DFT results

- Al₃Ga₂As₅(112̄0) (Cm, no. 8), slab thickness = 4.0 Å: r2SCAN surface energy 0.64 J/m2
- CdCl₂ (cadmium chloride) (Pnnm, no. 58), (001) surface, slab thickness = 7.8 Å: PBEsol surface energy 0.23 J/m2
- MnMgS₂(010) (Cm, no. 8), slab thickness = 5.5 Å: PBE (remark: not the ground state) surface energy 0.61 J/m2
- hcp Y (P63/mmc), (10-11) surface, 10.9 Å film: vdW-DF-C09 surface energy 1.32 J/m2
- C14 YMg₂(101̄0) (P6₃/mmc, no. 194), slab thickness = 5.2 Å: PBEsol surface energy 0.95 J/m2
- defect stannite zinc thiogallate(101), slab thickness = 18.6 Å: PBE+U (remark: doubtful: it includes the strain energy of another functional's geometry) surface energy 0.51 J/m2
- Co₂MoVSi₂(100) (Pmn2₁, no. 31), slab thickness = 7.1 Å: LDA (remark: doubtful: it includes the strain energy of another functional's geometry) surface energy 3.50 J/m2
- ZnPtZr₂(110) (P4mm, no. 99), slab thickness = 4.7 Å: MACE-MPA-0 (machine-learned potential) surface energy 1.20 J/m2